1. a 6-atom Au cluster on θ-TaN(0001), with a full layer of NH in the places of the next N, lowest form found, unreacted with the surface: RPBE (remark: the same calculation in r2SCAN+rVV10 missed its lab check; a larger cell may hold a lower, longer shape; an idealized termination) −E_form per atom of the adsorbed cluster, relative to isolated adatoms (positive = stable) 0.95 eV, E_f/atom, referenced to the bulk metal 0.74 eV, Eb = (E_slab + n E_atom − E_cluster/slab)/n 1.72 eV, ΔE of fission into supported clusters of size 4 and 2 1.78 eV, ΔE of fission into supported clusters of size 3 and 3 1.41 eV
2. a 3-atom Co cluster on bare β-Mo2N(001), lowest form found, unreacted with the surface: DFT-PBEsol (remark: the same calculation in r2SCAN+rVV10 missed its lab check; rests on an intact structure that is metastable against reacting with the surface; its magnetic state differs between methods) −E_form per atom of the adsorbed cluster, relative to isolated adatoms (positive = stable) 0.21 eV, E_(N−1) + E1 − EN (adsorbed clusters and isolated adatom) 0.58 eV, E_f/atom, referenced to the bulk metal 0.89 eV, Eb = (E_slab + n E_atom − E_cluster/slab)/n 4.93 eV
3. Ru_3 on Cl-terminated Si(100)-(2×1), one Cl per dimer atom, lowest form found, including any reaction with the surface: rev-vdW-DF2 (remark: the same calculation in r2SCAN+rVV10 missed its lab check; an atom lies within the surface; it reacts with the surface, and a lower structure may well be missing) −E_form per atom of the adsorbed cluster, relative to isolated adatoms (positive = stable) 0.91 eV, E_f/atom, referenced to the bulk metal 1.38 eV, Eb = (E_slab + n E_atom − E_cluster/slab)/n 5.78 eV
4. a 3-atom Mo cluster on Ru(0001), with a quarter layer of O in hcp hollows (2×2), lowest form found, unreacted with the surface: DFT-PBEsol (remark: the same calculation in r2SCAN+rVV10 missed its lab check; rests on an intact structure that is metastable against reacting with the surface) −E_form per atom of the adsorbed cluster, relative to isolated adatoms (positive = stable) 0.73 eV, E_(N−1) + E1 − EN (adsorbed clusters and isolated adatom) 1.23 eV, E_f/atom, referenced to the bulk metal 1.61 eV, Eb = (E_slab + n E_atom − E_cluster/slab)/n 5.51 eV
5. In_6/Gr, lowest form found, unreacted with the surface: DFT-PBEsol (remark: the same calculation in r2SCAN+rVV10 missed its lab check) −E_form per atom of the adsorbed cluster, relative to isolated adatoms (positive = stable) 0.80 eV, E_(N−1) + E1 − EN (adsorbed clusters and isolated adatom) 1.68 eV, Eb = (E_slab + n E_atom − E_cluster/slab)/n 1.76 eV, ΔE of fission into supported clusters of size 4 and 2 2.55 eV, ΔE of fission into supported clusters of size 3 and 3 3.22 eV
6. a 5-atom Mn cluster on TiN(111), with a full layer of NH in the places of the next N, lowest form found, unreacted with the surface: RPBE (remark: the same calculation in r2SCAN+rVV10 missed its lab check; a larger cell may hold a lower, longer shape; rests on an intact structure that is metastable against reacting with the surface; an idealized termination) −E_form per atom of the adsorbed cluster, relative to isolated adatoms (positive = stable) 0.07 eV, E_(N−1) + E1 − EN (adsorbed clusters and isolated adatom) -0.38 eV, Eb = (E_slab + n E_atom − E_cluster/slab)/n 1.62 eV, ΔE of fission into supported clusters of size 3 and 2 -0.11 eV
7. supported Ti_2 cluster on bare WC(0001), W-terminated, lowest form found, unreacted with the surface: RPBE (remark: the same calculation in r2SCAN+rVV10 missed its lab check) −E_form per atom of the adsorbed cluster, relative to isolated adatoms (positive = stable) 0.08 eV, E_(N−1) + E1 − EN (adsorbed clusters and isolated adatom) 0.17 eV, E_f/atom, referenced to the bulk metal 0.45 eV, Eb = (E_slab + n E_atom − E_cluster/slab)/n 4.36 eV
8. 6-atom W cluster on the β-Si₃N₄(101̄0) surface terminated by 4.5 NH₂ and 4.5 NH per nm², lowest form found, unreacted with the surface: rev-vdW-DF2 (remark: the same calculation in r2SCAN+rVV10 missed its lab check; may include a change of the surface itself; rests on an intact structure that is metastable against reacting with the surface) −E_form per atom of the adsorbed cluster, relative to isolated adatoms (positive = stable) 4.53 eV, E_(N−1) + E1 − EN (adsorbed clusters and isolated adatom) 5.71 eV